First-principles data

Q: What does r²SCAN give for Ag7Ga3 (#12)?
A: The average Ga-site bond length (12 nearest neighbors) is 2.878 angstrom.

Q: What does r²SCAN give for MnAu3Ga (#11)?
A: The average Ga-site bond length (12 nearest neighbors) is 2.878 angstrom.